crystal	case	functional	remark	result
clean GaAs (110) facet	reaction Sb(CH3)3(g) → Sb(CH3)2* + CH3* (dissociative adsorption; Sb(CH3)2 goes to the As atom and CH3 to the Ga atom) at two bonded surface atoms (bare Ga and bare As), 1.35 nm² slab cell	transition-state theory on rev-vdW-DF2//r2SCAN+rVV10	r2SCAN+rVV10 missed its lab check on barriers; a higher saddle may lie on the way	log10 r (r in s⁻¹ per free site), from the gas phase at 1 Torr and 400 °C -6.1; log10 r (r in s⁻¹ per free site), from the gas phase at 1 Torr and 550 °C -4.8; log10 r (r in s⁻¹ per free site), from the gas phase at 1 Torr and 700 °C -3.9; log10 k (s⁻¹) for barrier crossing from the adsorbed state, 400 °C 0.1; log10 k (s⁻¹) for barrier crossing from the adsorbed state, 550 °C 2.4; log10 k (s⁻¹) for barrier crossing from the adsorbed state, 700 °C 4.0
Cl-terminated Ge(001)-(2×1)	reaction PH3(g) + Cl* → PH2* + HCl(g) (exchange with a surface group; the two bonds swap partners) at a surface Ge atom, 2.56 nm² slab cell	transition-state theory on rev-vdW-DF2//r2SCAN+rVV10	not checked against measurements	log10 r (r in s⁻¹ per free site), from the gas phase at 1 Torr and 300 °C -1.1; log10 r (r in s⁻¹ per free site), from the gas phase at 1 Torr and 400 °C -0.6; log10 r (r in s⁻¹ per free site), from the gas phase at 1 Torr and 500 °C -0.2
fluorine-terminated silicon (110) with one Si-F bond per top-layer atom	etch step (*Si)(*SiF)2SiF + F2(g) → (*Si)(*SiF)SiF2 + *SiF2 (F2 breaking the Si-Si chain bond), periodic slab with a lateral area of 1.25 nm²	transition-state theory on RPBE//r2SCAN+rVV10	r2SCAN+rVV10 missed its lab check on barriers; a lower path may exist; for an etchant aimed at that atom, though a free one may go elsewhere	log₁₀ of the barrier-crossing rate (s⁻¹ per free site) from the gas phase at 25 °C and 1 Torr -2.3; log₁₀ of the barrier-crossing rate (s⁻¹ per free site) from the gas phase at 250 °C and 1 Torr 0.2; log₁₀ of the barrier-crossing rate (s⁻¹ per free site) from the gas phase at 600 °C and 1 Torr 1.7
OH-terminated α-cristobalite SiO2(101) with 4.9 OH nm⁻² as single silanols	reaction Ge-O-H* + GaMe3 → Ge-O-GaMe2* + CH4 (next cycle's ligand exchange; following O-H* + GeCl4 → O-GeCl3* + HCl and then O-GeCl3* + H2O → O-GeCl2(OH)* + HCl and then O-GeCl2(OH)* + H2O → O-GeCl(OH)2* + HCl and then O-GeCl(OH)2* + H2O → O-Ge(OH)3* + HCl; the grafted Ge is bonded to one O of the surface), periodic cell with a 1.63 nm² cross section	transition-state theory on rev-vdW-DF2//r2SCAN+rVV10	r2SCAN+rVV10 missed its lab check on barriers	log10 of the barrier-crossing rate in s⁻¹ per vacant site from the gas phase at 100 °C and 1 Torr 0.4; log10 of the barrier-crossing rate in s⁻¹ per vacant site from the gas phase at 200 °C and 1 Torr 0.3; log10 of the barrier-crossing rate in s⁻¹ per vacant site from the gas phase at 300 °C and 1 Torr 0.3; log10 of the barrier-crossing rate in s⁻¹ per vacant site from the gas phase at 400 °C and 1 Torr 0.3; log10 k for the surface reaction of the adsorbed reactant (k in s⁻¹, 100 °C) 5.0; log10 k for the surface reaction of the adsorbed reactant (k in s⁻¹, 200 °C) 6.6
bare a-Al2O3	etch step CHF3(g) → CF2 (near the surface, with no covalent bond to it) + F (on 1 Al) + H (on 1 O) (CHF3 breaking its C-F bond), periodic slab with a lateral area of 1.11 nm²	transition-state theory on rev-vdW-DF2//r2SCAN+rVV10	not checked against measurements; one patch of a glass that a learned potential made; other bonds change too	log₁₀ of the barrier-crossing rate (s⁻¹ per free site) from the gas phase at 25 °C and 1 Torr 3.4; log₁₀ of the barrier-crossing rate (s⁻¹ per free site) from the gas phase at 250 °C and 1 Torr 2.7; log₁₀ of the barrier-crossing rate (s⁻¹ per free site) from the gas phase at 600 °C and 1 Torr 2.6; log₁₀ of the surface reaction rate constant k (s⁻¹) from the adsorbed state at 25 °C 6.5; log₁₀ of the surface reaction rate constant k (s⁻¹) from the adsorbed state at 250 °C 9.2; log₁₀ of the surface reaction rate constant k (s⁻¹) from the adsorbed state at 600 °C 10.7
β-Si3N4(0001) with 6.0 surface NH2 and 6.0 surface NH species per square nanometre	reaction Co(CO)3(NO) → Co(CO)2(NO)* + CO (neutral ligand's displacement), 1.50 nm² slab cell	transition-state theory on HSE06-D3(BJ)//r2SCAN+rVV10	not checked against measurements; a higher saddle may lie on the way; its electronic state is in doubt	log10 r (r in s⁻¹ per free site), from the gas phase at 1 Torr and 100 °C -7.4; log10 r (r in s⁻¹ per free site), from the gas phase at 1 Torr and 200 °C -5.6; log10 r (r in s⁻¹ per free site), from the gas phase at 1 Torr and 300 °C -4.4; log10 r (r in s⁻¹ per free site), from the gas phase at 1 Torr and 400 °C -3.6; log10 k (s⁻¹) for barrier crossing from the adsorbed state, 100 °C -0.8; log10 k (s⁻¹) for barrier crossing from the adsorbed state, 200 °C 2.0
H-terminated Ge(001)-(2×1)	reaction Ge2H6(g) + H* → GeH3* + GeH4(g) (exchange with a surface group; the molecule's Ge atom gives one of its own H atoms to the leaving group, and takes the surface's) at a surface Sn atom next to Ge, 2.56 nm² slab cell	transition-state theory on HSE06-D3(BJ)//r2SCAN+rVV10	not checked against measurements; a lower path may exist	log10 r (r in s⁻¹ per free site), from the gas phase at 1 Torr and 300 °C -7.4; log10 r (r in s⁻¹ per free site), from the gas phase at 1 Torr and 400 °C -5.8; log10 r (r in s⁻¹ per free site), from the gas phase at 1 Torr and 500 °C -4.6; log10 k (s⁻¹) for barrier crossing from the adsorbed state, 300 °C -0.6; log10 k (s⁻¹) for barrier crossing from the adsorbed state, 400 °C 1.6; log10 k (s⁻¹) for barrier crossing from the adsorbed state, 500 °C 3.2
β-ZrF4(100) plus one ZrF4 formula unit	ligand transfer F* + SiCl3(CH3) → Cl* + SiFCl2(CH3), which hands Cl to the added Zr atom (originally bonded to 6 F), lateral cell area of 1.54 nm²	transition-state theory on RPBE//r2SCAN+rVV10	r2SCAN+rVV10 missed its lab check on barriers	log10 r (r in s⁻¹ per free site) from the gas phase at 1 Torr, 150 °C -13.7; log10 r (r in s⁻¹ per free site) from the gas phase at 1 Torr, 250 °C -11.1; log10 r (r in s⁻¹ per free site) from the gas phase at 1 Torr, 350 °C -9.4